DFT results

| formula | theory | remark | result |
|---|---|---|---|
| cubic AlAs(110)/perovskite YScO3(001) stack | r²SCAN+rVV10 | - | work of separation 2.03 J/m²; shortest distance across 1.83 Å; interface dipole 1.72 eV |
| Pm-3m VIr3(111) on P4/ncc Sr3SiO5(110) | r²SCAN+rVV10 | this method failed a lab check: work of separation | work of separation 1.49 J/m² |
| tetragonal Nb5Si3(100)/orthorhombic HfSi(210) stack | r²SCAN+rVV10 | - | work of separation 3.63 J/m²; shortest distance across 2.42 Å; contact potential -0.124 eV |
| xenotime TbPO4(110)/cubic BaSnO3(100) stack | r²SCAN+rVV10 | - | work of separation 0.986 J/m²; shortest distance across 2.09 Å; interface dipole 1.03 eV |